Computed values

tetragonal Ru₂MoNb₅ [I4/mmm, no. 139] was studied in r²SCAN, where its V/N equals 16 Å3/atom.
monoclinic AuAgSe₂ [P2₁/c, no. 14] was studied in r²SCAN, where its average volume of silver atoms by Bader partitioning equals 21.4 Å3, its average volume of gold atoms by Bader partitioning equals 22.3 Å3 and its average volume of selenium atoms by Bader partitioning equals 24.0 Å3.
Within r2SCAN with spin–orbit coupling, tetragonal PbAg₂F₄ [I4₁/amd, no. 141] is found to have a valence-band spin splitting of 0.00 meV, a coefficient α of the SOC-induced valence-band spin splitting of 0.00 eV Å, a spin-splitting energy ΔE (CB) of 0.00 meV and a spin-splitting strength α in the conduction band of 0.00 eV Å.
Within r²SCAN, the 119Sn Mössbauer resonance in cubic SnRu₆La₁₂ [Im-3, no. 204] is found to have a Sn isomer shift relative to CaSnO₃ or SnO₂ of 2.08 mm/s and a Sn quadrupole splitting of 0.00 mm/s.
Within r2SCAN+rVV10, tetragonal BiCoLa₃ [I4/mcm, no. 140] is found to have a La–Co nearest-neighbor distance of 2.47 Å and a La–Bi nearest-neighbor distance of 3.74 Å.
Within r2SCAN+U, triclinic Sn₂PuTlBr₈ [P-1, no. 2] is found to have an average volume of thallium atoms by Bader partitioning of 33.5 Å3, an average volume of plutonium atoms by Bader partitioning of 21.9 Å3, an average volume of tin atoms by Bader partitioning of 26.5 Å3 and an average volume of bromine atoms by Bader partitioning of 40.9 Å3.
monoclinic RhCoRbSe₃ [P2₁/m, no. 11] was studied in r²SCAN, where its Se 4p PDOS per atom integrated over occupied states equals 4.6 and its normalized first moment of the occupied Se 4p projected density of states about the VBM equals -3.23 eV.
Within r2SCAN+U, orthorhombic VOF [Pnma, no. 62] is found to have a CBM effective mass of 5.90 m_e.
Within r²SCAN, tetragonal AlWSi [I4mm, no. 107] is found to have a W–Si nearest-neighbor distance of 2.60 Å and an Al–Si nearest-neighbor distance of 2.67 Å.
Mg6CuZn [I4/mmm] was studied in r²SCAN, where its bulk resistivity times mean free path along the axis where the product is largest equals 10.0 ×10⁻¹⁶ Ω m².
orthorhombic AlNaOS [Pmc2₁, no. 26] was studied in r²SCAN, where its principal EFG component Vzz at the S site equals -5.64 ×10²¹ V/m², its ηQ(S) equals 0.88, its S quadrupolar coupling constant CQ (absolute value) equals 9.46 MHz and its highest NQR transition frequency for S equals 5.31 MHz.
rhombohedral BaZn₂Se₂O₆Cl₂ [R-3m, no. 166] was studied in r²SCAN, where its energy above the convex hull equals 0.0 meV/atom, its energy of cohesion equals 3.89 eV atom⁻¹ and its density ρ equals 4.55 g/cm^3.
Within r2SCAN+U, Li2Mn5(PO4)4 [P-1] is found to have a mean Bader charge on lithium atoms of 0.92 e, a mean Bader charge on manganese atoms of 1.59 e, a mean Bader charge on phosphorus atoms of 3.87 e and a mean Bader charge on oxygen atoms of -1.58 e.
Within r²SCAN, trigonal KSiBO₄ [P31c, no. 159] is found to have a B–O nearest-neighbor distance of 1.47 Å, a Si–O nearest-neighbor distance of 1.61 Å and a K–O nearest-neighbor distance of 2.73 Å.
Within r²SCAN, LaNi2Al [R-3m] is found to have a L* value of 80, an a* of 1, a CIELAB yellow-blue coordinate b* of 3 and a metric chroma C*ab of 4.
hexagonal SmCsO₂ [P6₃/mmc, no. 194] was studied in HSE06 (remark: 4f levels left out), where its calculated Eg equals 4.2 eV.
orthorhombic Zn₅CuY₆ [Cmmm, no. 65] was studied in r²SCAN, where its L* value equals 74, its a* equals 1, its CIELAB yellow-blue coordinate b* equals 1 and its metric chroma C*ab equals 1.
Within r²SCAN, orthorhombic Al₃Ir₂Hf [Pmc2₁, no. 26] is found to have a shear modulus of 80.8 GPa, a Young's modulus E of 211 GPa, a lateral contraction ratio ν of 0.31, a density ρ of 11.4 g/cm^3, a B of 177 GPa and a universal anisotropy of 0.11.
Within r2SCAN+rVV10, monoclinic PaLi₂Rb₂Te₄ [C2/m, no. 12] is found to have an absolute local spin moment on Pa including SOC of 0.97 μ_B.
Within r²SCAN, rhombohedral Os₃Ba₂KO₁₂ [R-3m, no. 166] is found to have a K 3p PDOS per atom integrated over occupied states of 6.0, an occupied K 3p band centre relative to EF of -13.13 eV, a Ba 5p PDOS per atom integrated over occupied states of 5.9, an occupied Ba 5p band centre relative to EF of -12.59 eV, an Os 5d PDOS per atom integrated over occupied states of 5.0 and an occupied Os 5d band centre relative to EF of -5.79 eV.
Within r2SCAN+rVV10, tetragonal TiTl₂I₂Br₄ [I4/mmm, no. 139] is found to have a VB1–VB2 splitting of 0.33 eV.
tetragonal Sn₆Fe₄Ca [I-42m, no. 121] was studied in r²SCAN, where its total DOS at the Fermi energy calculated with SOC equals 0.52 per eV per atom.
tetragonal NiLa₄B₁₄ [P4/mnc, no. 128] was studied in r²SCAN, where its Ni quadrupolar coupling constant CQ (absolute value) equals 14.0 MHz and its highest NQR transition frequency for Ni equals 7.02 MHz.
Within r²SCAN, orthorhombic Y₂TlF₇ [Cmmm, no. 65] is found to have an energy above the convex hull of 37 meV/atom, an energy of cohesion of 5.59 eV atom⁻¹, a density ρ of 4.97 g/cm^3 and a formation energy with SOC of -3.923 eV atom⁻¹.